Formula	Space group	System	Theory	Energy relative to the unstrained cell [meV/atom]	Mean in-plane stress, positive in tension [GPa]
orthorhombic SnSi₂Ge₃	Imm2, orthorhombic	+2.4% biaxial strain in the (001) plane, other dimensions held	GGA-PBE	11.88	3.133
GaAlBAs3	P3m1	+1.6% biaxial strain in the (0001) plane, other dimensions held	DFT-LDA	5.963	3.022